Cu3ClI2 in Imm2 by PBEsol -> transverse speed of sound in a polycrystal 1.598 km/s, elastic Debye temperature 186.4 K
AgCd₂AlSe₄ in P1, P1 configuration, 58% heteroatomic pairs by PET-OMat-S (machine-learned potential) -> transverse speed of sound in a polycrystal 1.699 km/s, elastic Debye temperature 187.8 K
SrMoFeP₂ in I4̄m2 by PBEsol -> transverse speed of sound in a polycrystal 2.531 km/s, elastic Debye temperature 323.0 K
CaNb₂Se₆ in C2/m by r²SCAN -> transverse speed of sound in a polycrystal 1.899 km/s, elastic Debye temperature 208.0 K
Hg₂Ge₂PAs₃ in Pc by SevenNet-l3i5 (machine-learned potential) -> transverse speed of sound in a polycrystal 1.694 km/s, elastic Debye temperature 192.1 K
GaAl₄BP₆ in P3m1 by PBEsol -> transverse speed of sound in a polycrystal 4.250 km/s, elastic Debye temperature 528.4 K
Sr₂TaNbN₂O₄ in P4cc by MACE-MPA-0 (machine-learned potential) -> transverse speed of sound in a polycrystal 3.645 km/s, elastic Debye temperature 504.2 K
CrCu₃ in I4/mmm by r²SCAN -> transverse speed of sound in a polycrystal 2.698 km/s, elastic Debye temperature 388.8 K